Calculated properties

crystal & symmetry & method & result \\
\hline
monoclinic Cs2SiTe4 & C2/m & r2SCAN+rVV10 & elastic constant C46 -1.5 GPa \\
BaGe2O5 & Cmce & r²SCAN & linear pressure coefficient of E_g 43.7 meV/GPa; computed V(dE_g/dV) -4.61 eV; computed dE_g^dir/d ln V -4.61 eV; bulk modulus (K) 106 GPa \\
Ag2MgInF7 & Imma & r²SCAN & electron effective mass 0.53 m0 \\
monoclinic Pd3Au2In4 & C2/m & r²SCAN & electron occupation of the 5p subshell per indium atom 2.0; centroid of the occupied In 5p PDOS (E_F = 0) -3.82 eV \\
orthorhombic Bi2NpMoO8 & Cmmm & r²SCAN & hull distance 178 meV/atom; E_coh per atom 5.16 eV per atom; D_calc 8.12 g cm⁻³; energy of formation including the spin-orbit interaction -1.968 eV per atom \\
cubic UCo4Sn & F-43m & r²SCAN & electron occupation of the 5s subshell per tin atom 1.2; centroid of the occupied Sn 5s PDOS (E_F = 0) -8.08 eV; electron occupation of the 5p subshell per tin atom 2.8; centroid of the occupied Sn 5p PDOS (E_F = 0) -3.55 eV \\
tetragonal BaNiRuP2 & I-4m2 & r²SCAN & average atomic basin volume of barium from Bader analysis 25.4 Å^3; average atomic basin volume of nickel from Bader analysis 12.1 Å^3; average atomic basin volume of ruthenium from Bader analysis 16.9 Å^3; average atomic basin volume of phosphorus from Bader analysis 20.4 Å^3 \\
hexagonal Y3CuGa2Al3 & P-62m & r²SCAN & electron occupation of the 4d subshell per yttrium atom 2.2; centroid of the occupied Y 4d PDOS (E_F = 0) -2.27 eV; electron occupation of the 3d subshell per copper atom 9.7; centroid of the occupied Cu 3d PDOS (E_F = 0) -3.82 eV; electron occupation of the 4s subshell per gallium atom 1.1; centroid of the occupied Ga 4s PDOS (E_F = 0) -6.74 eV \\